Calculated properties

TaNbSe5 (I4mm), at 6 GPa by WC → near-Fermi-level density of states (DOS, window half-width ≈ 0.2 eV) 0.704 states/eV per atom
cubic perovskite YAlO3 (Pm-3m) by optB88-vdW (remark: without LO-TO splitting) → highest-frequency Γ mode without LO–TO splitting 778 cm-1
WSSe, isolated sheet by PBEsol (remark: doubtful) → workfunction 4.91 eV
Hg4S2TeSe (P-4m2) by B3LYP → calculated Eg 0.00 eV